First-principles data

## MnFe4CoSb4 (I-4, No. 82)
r²SCAN results
remark: the magnetic order is undecided
magnetic moment: 1.76 μB per atom

## BiZr7W16O64 (P1, No. 1)
r²SCAN results
magnetic moment: 0.00 μB per atom

## (10-17)-oriented YAgO2 surface (R-3m, No. 166)
r²SCAN results
ionization energy: 4.70 eV

## MgZnAl2GeTe3 (Pmc2_1, No. 26)
HSE06 results
magnetic moment: 0.00 μB per atom

## (102)-oriented Ta3Mo8N18 surface (Amm2, No. 38)
r²SCAN results
surface energy: 2.42 J/m²

## LuScO2 (R-3m, No. 166)
r²SCAN results
elongation of the equilibrium shape: 1.28
flatness of the equilibrium shape: 1
share of the equilibrium shape on its main form of face: 73 %
mean surface energy of the equilibrium shape: 1.06 J/m²
formation energy of a 5 nm particle: -2.993 eV per atom
sphericity of the equilibrium shape: 0.87

## sulvanite-type Cu3TaTe4
HSE06 results
calculated band gap: 1.73 eV

## Cs6SnO (R3m, No. 160)
r2SCAN+rVV10 results
density: 3.59 g/cm³
energy above competing phases: 50 meV/atom
cohesive energy: 1.90 eV/atom
states at Fermi level: 0.61 per eV per atom

## Na2MgGeO4 (I-4, No. 82)
HSE06 results
calculated band gap: 5.22 eV

## (01-12)-oriented gamma-Ni31Si12 surface, spin polarisation off
r²SCAN results
surface energy: 2.23 J/m²

## Ti2Si2O7 (C2/m, No. 12), neutral Ti vacancy (VTi), Ti-rich conditions
r2SCAN+U results
formation energy: 4.25 eV

## Zr3Ga2Ge3Te (Pmmn)
r²SCAN results
shear modulus: 62 GPa
Young's modulus: 151 GPa

## Lu3Zr3Ni2 (Amm2)
r²SCAN results
energy above competing phases: 79 meV/atom

## Sc2Zr5S13 (P-1, No. 2)
r2SCAN+rVV10 results
formation energy: -1.88 eV per atom

## In2S3 (R-3c)
r2SCAN+rVV10 results
density: 4.91 g/cm³
energy above competing phases: 9 meV/atom
cohesive energy: 3.65 eV/atom
experiment: In2S3 (I41/amd): density 4.63 g/cm³, cohesive energy 3.45 eV per atom (heats of formation)

## Y3GeC (Pnma, No. 62)
PBEsol results
bulk modulus: 88 GPa